1. TaSi₂ (No. 180), C40, [0001](112̄0) shear, all other σij = 0: DFT-r2SCAN true shear stress τ at γ = 19.2% 23.4 GPa, true shear stress τ at γ = 20.2% 23.3 GPa, true shear stress τ at γ = 20.6% 23.4 GPa, true shear stress τ at γ = 21% 23.1 GPa, true shear stress τ at γ = 21.4% 22.5 GPa, true shear stress τ at γ = 21.9% 20.5 GPa